Computed values

Q: What does PBEsol give for KInS$_{3}$ (#36) (remark: doubtful)?
A: The mean high-frequency relative permittivity is 9.771 and the zero-frequency electronic refractive index (directional average) is 3.126.

Q: What does r²SCAN give for Na$_{2}$Be$_{2}$SbAs (#187) (1 + 1 superlattice)?
A: The mean high-frequency relative permittivity is 7.892 and the zero-frequency electronic refractive index (directional average) is 2.809.

Q: What does PBEsol give for BeCdHgZnS4 (Pm) (remark: doubtful)?
A: The mean high-frequency relative permittivity is 6.883 and the zero-frequency electronic refractive index (directional average) is 2.624.

Task: estimate the PBEsol result for BaHfPb$_{2}$O$_{6}$ (#99) (remark: doubtful).
Answer: mean high-frequency relative permittivity 6.301 and zero-frequency electronic refractive index (directional average) 2.510